We ran DFT-HSE06 on a vacant H site (Va_H) in hydrogenated amorphous silicon, with 10% H (remark: this method missed its lab check in oxides; a learned potential made the glass; only 3 of 6 sites gave a value) and found that its standard deviation of the vertical +1 → 0 trap level above the valence band edge, taken over sites is 0.15 eV and its standard deviation of the vertical 0 → +1 trap level above the valence band edge, taken over sites is 0.35 eV.
We ran DFT-HSE06 on C on O's site in amorphous Al2O3 (remark: this method missed its lab check; a learned potential made the glass; often inside a band) and found that its standard deviation of the vertical +1 → 0 trap level above the valence band edge, taken over sites is 0.28 eV, its standard deviation of the vertical 0 → +1 trap level above the valence band edge, taken over sites is 0.55 eV and its standard deviation of the vertical -1 → -2 trap level above the valence band edge, taken over sites is 0.28 eV.